Computed values

| compound | space group | case | functional | remark | result |
|---|---|---|---|---|---|
| Ga3PAsSb | P3m1 | Ge substituting for P (site 1 of 2), 1 in 8 | PET-OMat-S (machine-learned potential) | - | energy of substitution 0.73 eV |
| CaNbSn | #139 | - | DFT (r2SCAN) | - | lattice constant a 4.196 angstrom; cell parameter along the c axis 16.93 angstrom; ρ 5.609 g/cm3; mean nearest-neighbor separation 2.997 angstrom; mean separation ⟨d⟩ between tin and its 9 closest neighbors 3.068 angstrom |
| Ga₂AlB₃As₆ | #8 | - | PBE0-1/3 | - | theoretical largest spacing between adjacent energy levels near the Fermi level 2.316 eV; theoretical E_gap (HOMO-LUMO) 2.316 eV |
| Pd₂Au₂Bi | #127 | - | r²SCAN+SOC | doubtful: it includes the strain energy of another functional's geometry | formation energy -0.04 eV per atom |
| CaFe2Si2 | I4/mmm | (101) surface, 10.8 Å film | PBEsol+DMFT | - | largest screened d-shell local moment in the paramagnetic phase 1.442 μ_B; maximum instantaneous local moment of a d shell 2.063 μ_B |
| Sc4Ir2CuAgAl8 | Cm | - | rMS-RPBEl | doubtful: it includes the strain energy of another functional's geometry | formation energy -0.66 eV per atom |
| wurtzite MgSe | P63mc | Bi substituting for Se, 1 in 36 | vdW-DF-C09 | doubtful: it includes the strain energy of another functional's geometry | energy of substitution 3.98 eV |
| TiTa₂VSi₈ | #5 | Vac_Ta× center, 36-atom supercell | rev-vdW-DF2 | - | density of electronic states g(E) within roughly 0.4 eV on either side of the Fermi level 0.415 states/eV per atom |